DFT results

According to DFT-HSE06, rhombohedral CaMn3(CO3)4 (R32, #155) has a maximum magnitude of the atomic-sphere moment μ(Mn) of 4.26 μB.

At the DFT-r2SCAN level, orthorhombic Ba2MgCuZn2 (Ibam, #72) shows a PDOS(EF) of barium 5d orbitals per eV per atom of Ba of 1.20, a PDOS(EF) of copper 3d orbitals per eV per atom of Cu of 0.093 and a PDOS(EF) of zinc 3d orbitals per eV per atom of Zn of 0.006.

At the DFT-r2SCAN level, monoclinic K2Pd(CN)4 (P2_1/c, #14) shows a modulus of rigidity of 4.6 GPa, a modulus of elasticity in tension of 12.4 GPa, a Poisson's ratio ν of 0.36, a volumetric mass density of 2.15 g/cm3, a bulk modulus of elasticity of 12.3 GPa and a universal anisotropy of 1.5.

According to DFT-r2SCAN, monoclinic Hf3Pd4As4 (Pm, #6) has a nearest-neighbour bond length d(Pd–As) of 2.47 Å and a nearest-neighbour bond length d(Hf–As) of 2.63 Å.